{"formula": "NbZrSnO6", "sg": "P3m1", "xc": "WC", "calculated bandgap energy [eV]": 0.00}
{"formula": "rock-salt HfN", "sg": "Fm-3m, cubic", "case": "-1.2% biaxial strain in the (001) plane", "xc": "PBEsol", "calculated bandgap energy [eV]": 0.00, "measured": "unstrained HfN (Fm-3m): band gap = 0 eV (a metal, no gap)"}
{"formula": "hexagonal NiSe", "case": "at 3 GPa", "xc": "WC", "calculated bandgap energy [eV]": 0.00}
{"formula": "ordered NaZnAs0.25P0.75", "sg": "P-43m, cubic", "xc": "HSE06@PBE", "calculated bandgap energy [eV]": 0.96}
{"formula": "ordered SrZr0.5Ti0.5O3", "sg": "P4/mmm, tetragonal", "xc": "HSE06", "calculated bandgap energy [eV]": 3.81}
{"formula": "SrTe2", "sg": "Pa-3, cubic", "xc": "TASK", "calculated bandgap energy [eV]": 2.47}
{"formula": "Cs4HFBr2", "sg": "Cmmm, orthorhombic", "xc": "PW91", "calculated bandgap energy [eV]": 3.17}
{"formula": "Rh6PbGe", "sg": "P-6m2", "xc": "WC", "calculated bandgap energy [eV]": 0.00}
{"formula": "Ti6Ni7Ga16", "sg": "Fm-3m, cubic", "case": "at 6 GPa", "xc": "LDA", "calculated bandgap energy [eV]": 0.00}
{"formula": "ordered CuIn0.5Al0.5O2", "sg": "C2/m, monoclinic", "case": "+1% uniaxial strain along [100]", "xc": "PBEsol", "calculated bandgap energy [eV]": 0.91}
{"formula": "CuPt-ordered Ga0.5Al0.5As", "case": "+3% uniaxial strain along [1-100], other dimensions held", "xc": "HSE06@PBE", "calculated bandgap energy [eV]": 0.99}
{"formula": "AlGaSb2", "sg": "P4/mmm", "xc": "WC", "calculated bandgap energy [eV]": 0.00}
{"formula": "GeIn2S2Te2", "sg": "Imm2, orthorhombic", "xc": "HSE06", "calculated bandgap energy [eV]": 0.00}
{"formula": "NaInCl4", "sg": "R-3m", "case": "at 4.5 GPa", "xc": "HSE06@PBE", "calculated bandgap energy [eV]": 3.32}
{"formula": "Ti6PtPd", "sg": "P4/mmm, tetragonal", "xc": "r2SCAN", "calculated bandgap energy [eV]": 0.00}
{"formula": "ScTaP2", "sg": "P-3m1, trigonal", "xc": "r2SCAN", "calculated bandgap energy [eV]": 0.00}
{"formula": "ordered CuIn0.5Ga0.5O2", "sg": "P2/m, monoclinic", "case": "-3% uniaxial strain along [100]", "xc": "B3LYP", "calculated bandgap energy [eV]": 2.59}
{"formula": "Tl2InBi3", "sg": "P-3m1, trigonal", "xc": "r2SCAN", "calculated bandgap energy [eV]": 0.00}
{"formula": "ordered Ba0.5Sr0.5F2", "sg": "P4/mmm, tetragonal", "case": "+2% biaxial strain in the (100) plane", "xc": "GW (G₀W₀@PBE)", "calculated bandgap energy [eV]": 9.35}
{"formula": "HfWS3Se", "sg": "P3m1, trigonal", "xc": "TPSS", "calculated bandgap energy [eV]": 0.00}
{"formula": "SnZnO2", "sg": "R3m, rhombohedral", "xc": "HSE06@PBE", "calculated bandgap energy [eV]": 1.37}
{"formula": "CdSe", "sg": "F-43m, cubic", "case": "on the lattice of CdS", "xc": "PBE", "calculated bandgap energy [eV]": 0.82, "measured": "unstrained CdSe (zincblende, F-43m): band gap = 1.7 eV (300 K)"}
{"formula": "SrF2", "sg": "Pnma", "case": "+1.2% shear strain between [001] and [010]", "xc": "PBE0@PBE", "calculated bandgap energy [eV]": 9.89}
{"formula": "PtTe2", "case": "nanosheet, +2.25% uniaxial strain along a shortest lattice vector", "xc": "PBE0@PBE", "calculated bandgap energy [eV]": 1.52}